Simulation summary

Formula & Space group & System & expt. & Method & Remark & Formation energy E$_{f}$ [eV] \\
\hline
Pd & - & neutral V$_\text{Pd}$ defect, 27-atom simulation cell, with respect to the elemental phases & Pd (fcc, Fm-3m): vacancy formation energy 1.85 eV & DFT (r2SCAN) & - & 1.32 \\
Al$_{4}$SSe$_{3}$ & P3m1, no. 156 & neutral V$_\text{S}$ defect, 32-atom simulation cell, with respect to the elemental phases & - & SevenNet-l3i5 (machine-learned potential) & doubtful: it includes the strain energy of another functional's geometry & 3.57 \\
AgSe & F$\bar{4}$3m, no. 216 & neutral Ag$_\text{Se}$ defect, 32-site supercell, μ_Se at the Se-rich limit & - & DFT (r2SCAN) & - & 0.37 \\
Sn3GeO8 & Immm & neutral Ge-on-Sn antisite (site 2 of 2), 24-atom cell, from the pure elements & - & LAK & doubtful: it includes the strain energy of another functional's geometry & 0.83 \\
PtSeTe & P3m1, no. 156 & neutral Te$_\text{Se}$ defect, 27-atom simulation cell, with respect to the elemental phases & - & SevenNet-0 (machine-learned potential) & doubtful: it includes the strain energy of another functional's geometry & 0.20 \\
O$_{2}$Sn & I4/m, no. 87 & neutral V$_\text{O}$ defect (site 2 of 2), 36-site supercell, μ_O at the O-rich limit & - & DFT (PBE) & doubtful: it includes the strain energy of another functional's geometry & 3.32 \\
GePb & F$\bar{4}$3m, no. 216 & neutral H$_\text{i}$ defect, 32-site supercell, μ_Ge at the Ge-rich limit & - & MACE-MPA-0 (machine-learned potential) & - & 0.49 \\
wurtzite AlAs & - & neutral V$_\text{As}$ defect, 72-site supercell, μ_Al at the Al-rich limit & - & DFT (PBE) & doubtful: it includes the strain energy of another functional's geometry & 2.71 \\
MoSe$_{3}$TeW & P3m1, no. 156 & neutral V$_\text{W}$ defect, 24-atom simulation cell, with respect to the elemental phases & - & rev-vdW-DF2 & - & 2.97 \\
CdTe$_{2}$Zn & R3m, no. 160 & neutral Cd$_\text{Te}$ defect (next to 3 Cd and 1 Zn), 28-atom simulation cell, with respect to the elemental phases & - & DFT (PBE) & - & 2.87 \\
Ge7Si & P3m1 & neutral F interstitial, 32-atom cell, Si-rich & - & TPSS & doubtful: it includes the strain energy of another functional's geometry & -2.10 \\
Al$_{3}$AsGa$_{2}$Sb$_{4}$ & Cm, no. 8 & neutral V$_\text{Ga}$ defect (next to 4 Sb), 30-atom simulation cell, with respect to the elemental phases & - & PET-OMat-S (machine-learned potential) & - & 2.09 \\
Cd$_{3}$S$_{4}$Zn & P$\bar{4}$3m, no. 215 & neutral V$_\text{S}$ defect, 32-atom simulation cell, with respect to the elemental phases & - & DFT (r2SCAN) & - & 2.85 \\
A15 Nb$_{3}$Os & Pm$\bar{3}$n, no. 223 & neutral V$_\text{Os}$ defect, 32-site supercell, μ_Nb at the Nb-rich limit & - & DFT (PBEsol) & doubtful: it includes the strain energy of another functional's geometry & 3.58 \\
AsBC$_{2}$ & Pmm2, no. 25 & neutral H$_\text{i}$ defect, +1% biaxial (100) strain, 32-atom supercell, elemental reference states & - & PBE+D3(BJ) & doubtful: it includes the strain energy of another functional's geometry & 0.09 \\
GeN$_{4}$Si$_{2}$ & Pm, no. 6 & neutral V$_\text{N}$ defect (site 8 of 8), 28-atom simulation cell, with respect to the elemental phases & - & DFT (PBE) & - & 5.38 \\